DFT results

formula  symmetry  system  theory  result
Ti₅Sn₃  P6₃/mcm, hexagonal  Zr substituting for Ti (15-fold site), 1 in 20  r2SCAN+SOC  density of states within about 0.4 eV of the Fermi energy 0.818 states/eV per atom
Fe₆BSi₂  P31m, trigonal  neutral Fe monovacancy (14-fold site), 27-atom cell  HSE12  density of states within about 0.4 eV of the Fermi energy 0.207 states/eV per atom; spin polarization near the Fermi level -22.50 %; total magnetization of the cell 41.49 Bohr magnetons; largest single-site spin moment (m_max) 2.808 Bohr magnetons
Ti₇VSi₈  Pmmm, orthorhombic  Mn substituting for Ti (site 5 of 5), 1 in 14  DFT-PBEsol  density of states within about 0.4 eV of the Fermi energy 0.658 states/eV per atom; spin polarization near the Fermi level 0.67 %; total magnetization of the cell 2.649 Bohr magnetons; largest single-site spin moment (m_max) 2.328 Bohr magnetons
SrMgLaIn  F4̄3m, cubic  -  hybrid DFT (HSE06)  density of states within about 0.4 eV of the Fermi energy 0.524 states/eV per atom
TaNb₂W₃C₃  P3m1, trigonal  neutral W monovacancy (site 1 of 3), 36-atom cell  DFT (r2SCAN)  density of states within about 0.4 eV of the Fermi energy 0.373 states/eV per atom
Ca₂La₃Sn₃  P6₃/mcm, hexagonal  neutral H in an interstitial position, 32-atom cell  hybrid DFT (HSE06)  density of states within about 0.4 eV of the Fermi energy 0.321 states/eV per atom
YZnGa₂  P4/mmm, tetragonal  -  DFT (r2SCAN)  density of states within about 0.4 eV of the Fermi energy 0.317 states/eV per atom
C11b Ti₂Pd  -  -  r2SCAN+rVV10  density of states within about 0.4 eV of the Fermi energy 0.682 states/eV per atom
PtNi₃B₂  Fmm2, orthorhombic  -  TPSS  density of states within about 0.4 eV of the Fermi energy 0.601 states/eV per atom
Sc₂ZnAl₃  Pmm2, orthorhombic  neutral Sc monovacancy (next to 10 Al, 2 Sc and 2 Zn), 36-atom cell  BLYP  density of states within about 0.4 eV of the Fermi energy 0.558 states/eV per atom
Pt₅S₅Se₄Te  P3m1, trigonal  neutral Pt antisite on the Se site (site 3 of 4), 45-atom cell  HSE06+D3(BJ)  density of states within about 0.4 eV of the Fermi energy 0.139 states/eV per atom
Ti3AgCu4  Pmm2  -  DFT (r2SCAN)  density of states within about 0.4 eV of the Fermi energy 0.751 states/eV per atom
La2ScPd4Sb3  P-4m2  Ag substituting for Pd (site 2 of 3), 25% Ag  hybrid DFT (HSE06)  density of states within about 0.4 eV of the Fermi energy 0.327 states/eV per atom
HfZr₆N₇  C2/m, monoclinic  neutral N monovacancy (site 2 of 4), 28-atom cell  DFT (r2SCAN)  density of states within about 0.4 eV of the Fermi energy 0.324 states/eV per atom
Zr₃TiSe₂Te₆  P2/m, monoclinic  -  HSE06+D3(BJ)  density of states within about 0.4 eV of the Fermi energy 0.182 states/eV per atom
Co₂CuNiP₂  P4̄m2, tetragonal  -  DFT-PBEsol  density of states within about 0.4 eV of the Fermi energy 0.477 states/eV per atom; CoNiP–CoCuP mixing energy (P4/nmm endmembers as reference) 4.927 meV per atom